Calculated properties

When TiAl3-type InPd3 (I4/mmm, no. 139) (under biaxial strain of -2% in the (001) plane) is calculated with r2SCAN meta-GGA, the lattice strain Δd/d0 of the (001) planes is 3.053 %.

When tetragonal Pd6SbTe2 (I4mm, no. 107) (under biaxial strain of -0.5% in the (001) plane) is calculated with r2SCAN meta-GGA, the lattice strain Δd/d0 of the (001) planes is 0.618 %.

We ran r2SCAN meta-GGA on Au5Al (P4/mmm) (-0.8% biaxial strain in the (001) plane) and found that its lattice strain Δd/d0 of the (001) planes is 0.930 %.

We ran DFT (PBEsol) on tetragonal Ni7Fe2Mn5 (P4/mmm, no. 123) (under biaxial strain of +3.6% in the (001) plane) and found that its lattice strain Δd/d0 of the (001) planes is -3.252 %.

When tetragonal Al3Cu2Pd (P4/mmm, no. 123) (under biaxial strain of +0.8% in the (001) plane) is calculated with r2SCAN meta-GGA, the lattice strain Δd/d0 of the (001) planes is -0.848 %.

When tetragonal Co6VGe (P4/mmm, no. 123) (under biaxial strain of -0.5% in the (001) plane) is calculated with DFT (PBEsol), the lattice strain Δd/d0 of the (001) planes is 0.703 %.

When MnFePd2Ni4 (P4/mmm) (-0.5% biaxial strain in the (001) plane) is calculated with DFT (PBEsol), the lattice strain Δd/d0 of the (001) planes is 0.601 %.

We ran DFT (PBEsol) on tetragonal Al2Co5Ti3 (P4/mmm, no. 123) (under biaxial strain of -1.2% in the (001) plane) and found that its lattice strain Δd/d0 of the (001) planes is 1.334 %.

We ran DFT (PBEsol) on tetragonal Sn4CdSe5 (I4/m, no. 87) (under biaxial strain of +1.5% in the (001) plane) and found that its lattice strain Δd/d0 of the (001) planes is -0.368 %.

When tetragonal WMoSi4 (P4/nmm, no. 129) (under biaxial strain of -1% in the (001) plane) is calculated with r2SCAN meta-GGA, the lattice strain Δd/d0 of the (001) planes is 0.348 %.

We ran DFT (PBEsol) on tetragonal Pt3Co3MoTi (P-4m2, no. 115) (under biaxial strain of -0.75% in the (001) plane) and found that its lattice strain Δd/d0 of the (001) planes is 0.758 %.

We ran r2SCAN meta-GGA on tetragonal GaFeO4 (I41md, no. 109) (under biaxial strain of +1.6% in the (001) plane) and found that its lattice strain Δd/d0 of the (001) planes is -0.927 %.

We ran r2SCAN meta-GGA on tetragonal Ag2LiPt5 (I4/mmm, no. 139) (under biaxial strain of -1.5% in the (001) plane) and found that its lattice strain Δd/d0 of the (001) planes is 1.763 %.

We ran HSE06 hybrid DFT on Ba2Bi2O5 (Ima2) (-3% biaxial strain in the (001) plane) and found that its lattice strain Δd/d0 of the (001) planes is 2.334 %.

We ran r²SCAN+D3(BJ) on Nb2Se (P4/nmm) (-2% biaxial strain in the (001) plane) and found that its lattice strain Δd/d0 of the (001) planes is 1.670 %.

We ran r2SCAN meta-GGA on tetragonal SnTiBa2S6 (P4mm, no. 99) (under biaxial strain of -2.4% in the (001) plane) and found that its lattice strain Δd/d0 of the (001) planes is 4.561 %.

When FeCo2Ga3 (P4/mmm) (+3% biaxial strain in the (001) plane) is calculated with DFT (PBEsol), the lattice strain Δd/d0 of the (001) planes is -2.767 %.

When CrNbCN (P4/mmm) (+2.4% biaxial strain in the (001) plane) is calculated with DFT (PBEsol), the lattice strain Δd/d0 of the (001) planes is -0.773 %.

When tetragonal Hg4CdSe5 (I-4, no. 82) (under biaxial strain of -1.5% in the (001) plane) is calculated with r2SCAN meta-GGA, the lattice strain Δd/d0 of the (001) planes is 2.242 %.

When tetragonal RuNb5 (P4/mmm, no. 123) (under biaxial strain of +1% in the (001) plane) is calculated with r2SCAN meta-GGA, the lattice strain Δd/d0 of the (001) planes is -0.852 %.

When tetragonal BiUTe (P4/nmm, no. 129) (under biaxial strain of +3% in the (001) plane) is calculated with DFT (PBEsol), the lattice strain Δd/d0 of the (001) planes is -1.413 %.

We ran DFT (PBEsol) on tetragonal Cu4MnS5 (I-4, no. 82) (under biaxial strain of +2% in the (001) plane) and found that its lattice strain Δd/d0 of the (001) planes is -2.821 %.

When Sr2Zn3Ga4Si (P-4m2) (-0.8% biaxial strain in the (001) plane) is calculated with r2SCAN meta-GGA, the lattice strain Δd/d0 of the (001) planes is 0.633 %.

We ran DFT (PBEsol) on tetragonal GaMnGe (P4/nmm, no. 129) (under biaxial strain of +2.4% in the (001) plane) and found that its lattice strain Δd/d0 of the (001) planes is -1.356 %.

We ran HSE06 hybrid DFT on ZrGeO4 (P4/nbm) (-1% biaxial strain in the (001) plane) and found that its lattice strain Δd/d0 of the (001) planes is 0.605 %.

When NbCoSe2 (P-4m2) (+2.4% biaxial strain in the (001) plane) is calculated with rVV10, the lattice strain Δd/d0 of the (001) planes is -2.149 %.

We ran r2SCAN meta-GGA on tetragonal Ta2PbBaO6 (P4/mmm, no. 123) (under biaxial strain of +1% in the (001) plane) and found that its lattice strain Δd/d0 of the (001) planes is -0.610 %.

When tetragonal NiCo4RuTi4 (P4/mmm, no. 123) (under biaxial strain of -1.5% in the (001) plane) is calculated with r2SCAN meta-GGA, the lattice strain Δd/d0 of the (001) planes is 1.059 %.

We ran r2SCAN meta-GGA on tetragonal AlNi7Ge2 (I4/mmm, no. 139) (under biaxial strain of +0.75% in the (001) plane) and found that its lattice strain Δd/d0 of the (001) planes is -1.017 %.

When tetragonal La4O3 (I4/mmm, no. 139) (under biaxial strain of -0.5% in the (001) plane) is calculated with r2SCAN meta-GGA, the lattice strain Δd/d0 of the (001) planes is 0.501 %.

When Nb5Te4 (I4/m) (-0.5% biaxial strain in the (001) plane) is calculated with r2SCAN meta-GGA, the lattice strain Δd/d0 of the (001) planes is 0.491 %.

When Fe2CrCSn (P4/mmm) (-2% biaxial strain in the (001) plane) is calculated with DFT (PBEsol), the lattice strain Δd/d0 of the (001) planes is 0.999 %.